First-principles data

compound & symmetry & case & theory & remark & Seebeck coefficient at 900 K (doping 1e+18 per cm³) [μV/K] & Seebeck coefficient at 900 K (doping 1e+19 per cm³) [μV/K] & Seebeck coefficient at 900 K (doping 1e+20 per cm³) [μV/K] & Seebeck coefficient at 900 K (doping 1e+21 per cm³) [μV/K] \\
\hline
Ag2HgSnSe2S2 & Fmm2 & holes & r2SCAN + SOC & The undoped crystal's own electrons and holes change the coefficient by 10 μV/K or more up to 10¹⁹ per cm³ at 300 K, up to 10²⁰ at 600 K and up to 10²⁰ at 900 K, and the second set's often at heavier doping and lower temperature too. Those values, of which some even have their sign reversed, hang on the gap, and on giving electrons and holes the same relaxation time. r2SCAN usually makes a gap too narrow. HSE06 gives these bands a gap of 0.59 eV & -47 & -6 & 236 & 164 \\